Computed values

AlCuAg$_2$Sc$_4$ in R-3m, no. 166, (11-20) facet, 9.5-Å-thick slab by HISS → density of states within about 0.2 eV of the Fermi level 0.500 states/eV per atom